[MS2] CdTe: calculated direct band gap = 1.020 eV; vs lab value: band gap = 1.5 eV (sphalerite, at Γ)
[MACE-MPA-0 (machine-learned potential)] trigonal ordered Mg₀.₂₅Cd₀.₂₅Zn₀.₅O in #156: atomic volume = 13 Å³/atom
[PBE] CrF3 in R-3c, on the lattice of MoF3: magnetic moment per atom = 0.0 μB/atom
[SevenNet-0 (machine-learned potential)] RhNi in R-3m: atomic volume = 13 Å³/atom
[PET-OMat-S (machine-learned potential)] perovskite ScGdO₃, +1.5% uniaxial strain parallel to [100]: energy relative to the unstrained structure = 1.995 meV/atom, uniaxial tensile stress (negative in compression) = 3.161 GPa
[PBEsol] tetragonal ordered Rb₀.₅Na₀.₅TaO₃ in #123: formation enthalpy = -2.7 eV/atom
[MS2] monoclinic ordered GaP₀.₇₅As₀.₂₅ in #8: calculated bandgap energy = 1.4 eV; vs lab value: GaP0.75As0.25 (alloy, F-43m): band gap = 2.12 eV (300 K, indirect, single-crystal epitaxial film, optical measurement)
[HSE06] 2H-WSe₂: calculated bandgap energy = 1.5 eV; vs lab value: band gap = 1.2 eV (2H, bulk, indirect)